Simulation summary

DFT (r2SCAN) gives the (013) Mn$_{2}$Ni surface (Pnma, no. 62) a work function of 4.46 eV.
DFT (r2SCAN) predicts that the (10$\bar{1}$0) YNiZn surface (P$\bar{6}$2m, no. 189) (nonmagnetic calculation) has a surface energy of 1.38 J/m2.
r2SCAN+rVV10 predicts that CuZnGaSe$_{3}$ (Cm, no. 8) has a bulk modulus of 71 GPa.
DFT (LDA) gives Ti$_{3}$AlN (Cmcm, no. 63) a formation energy of -1.16 eV/atom.
DFT (r2SCAN) predicts that the (131) Bi$_{3}$SnS$_{6}$ surface (Cmc2$_{1}$, no. 36) has an adsorption energy of whole H2 in r2SCAN of -0.05 eV.
DFT (r2SCAN) predicts that Hf$_{4}$N (Cmce, no. 64) has a net magnetic moment of 0.00 μB/atom.
r2SCAN+U gives ZnFeTi(PO$_{4}$)$_{3}$ (R3c, no. 161) a formation energy of -2.47 eV/atom.
DFT (r2SCAN) gives HoThCo4 (Pmmm) a density of 9.74 g/cm³, an energy above competing phases of 38 meV/atom and a states at Fermi level of 0.56 per eV per atom.
DFT (r2SCAN) gives the (110) surface of ThRuSi3 (I4mm) a surface energy of 1.57 J/m2.
DFT (r2SCAN) predicts that the (0001) Ti$_{3}$MoAl$_{2}$ surface (P$\bar{3}$m1, no. 164) has a surface energy of 2.41 J/m2.
r2SCAN+rVV10 gives InGa$_{3}$O$_{6}$ (P$\bar{1}$, no. 2) a shear modulus of 70 GPa and a Young's modulus of 184 GPa.
DFT (r2SCAN) gives PbB$_{2}$Se$_{4}$ (I422, no. 97) a shear modulus of 24 GPa and a Young's modulus of 61 GPa.
r2SCANh predicts that Mg$_{7}$GaV$_{8}$O$_{16}$ (P$\bar{1}$, no. 2) has a net magnetic moment of 0.03 μB/atom.
TASK gives Ba3SrSn4O12 (Pmmm) a computed band gap of 2.43 eV.
As measured, Sm3Ga5O12 (Ia-3d) has a density of 6.857 g/cm³ (garnet, cubic, 293 K, X-ray). hybrid DFT (HSE06) predicts that SmGG (Ia$\bar{3}$d, no. 230) has a density of 6.86 g/cm³ and an energy above competing phases of -51 meV/atom.
DFT (r2SCAN) gives fluorine at an interstitial site in InIr$_{2}$O$_{6}$ (P2$_{1}$/m, no. 11) a volume that one added F atom takes up of 6.5 Å³ and a change of the cell's net moment with one F atom added of 0.62 μB.
DFT (r2SCAN) gives Zn$_{2}$VO$_{4}$ (P4$_{1}$22, no. 91) a bulk modulus of 180 GPa.
r2SCAN+D4 predicts that Ge8Te7Se (R3m) has a formation energy of -0.06 eV/atom.
r2SCAN+rVV10 predicts that AgZn2InTe4 (I-42m) has an energy of the cheapest swap of two unlike atoms of 0.17 eV.
r2SCAN+rVV10 gives HfTe3 (P21/m) a barrier to sliding of 2.53 meV/Å² and a barrier to sliding, at the harder gap if there are two of 2.53 meV/Å².
r2SCANh predicts that half-Heusler LaPdBi has a net magnetic moment of 0.00 μB/atom.
r2SCAN, against HSE06's band edges gives hydrogen at an interstitial site in hexagonal dysprosium sesquioxide (remark: 4f levels left out) a defect's donor level, below the conduction-band bottom of 2.42 eV, a defect's deepest level, from the nearer band edge of 2.42 eV, a defect's acceptor level, above the valence-band top of 3.33 eV and a formation energy of interstitial H⁺ at the valence-band top, from H2 gas of -1.31 eV.
RPA on RPBE's orbitals, for r2SCAN's lowest face gives rhombohedral BiAlO$_{3}$ a surface energy by the RPA of 0.87 J/m².
the study of adsorption in HSE06 (starting from r2SCAN's structures) predicts that the (110) surface of Y2HfO5 (Cmcm) has an adsorption energy of F by HSE06 of 1.16 eV.
DFT (r2SCAN) predicts that Ho3GaO6 (Cmc21) has a formation energy of -3.51 eV/atom.
the RPA on the rivals' mixture (on r2SCAN's orbitals) gives Hg4TeSe3 (I-42m) an energy above the rivals' mixture by the RPA of 34 meV per atom.
DFT (r2SCAN) gives Li2CeP2 (P-3m1) an electronic permittivity by r2SCAN of 12.22.
band alignment in G0W0 (on r2SCAN's bands) predicts that the (100) Ca$_{3}$TiO$_{5}$ surface (I4/mcm, no. 140) (remark: a learned potential puts a cut that couldn't be used 0.10 J/m² lower; the crystal distorts in a learned potential) has an ionisation energy by G0W0 at the most stable face of 3.63 eV and an electron affinity by G0W0 at the most stable face of -1.72 eV.
DFT (r2SCAN) predicts that LiCrTi$_{2}$N$_{4}$ (Imma, no. 74) has a shear modulus of 183 GPa and a Young's modulus of 433 GPa.
r2SCAN+rVV10 predicts that a neutral sulfur vacancy defect in CdSc$_{2}$S$_{4}$ thiospinel has a change of the net moment by a vacancy of 0.00 μB.
the study of a defect (r2SCAN+rVV10, against HSE06's band edges, with one trapped carrier's self-interaction removed) predicts that copper incorporated on the cadmium sublattice in Cd$_{5}$Se$_{4}$S (P3m1, no. 156) has a defect's formation energy in mid-gap, under the growth that favours it of 0.43 eV.
DFT (r2SCAN) predicts that the (100) surface of Zr3Ge (P42/n) has a surface energy of 1.86 J/m2.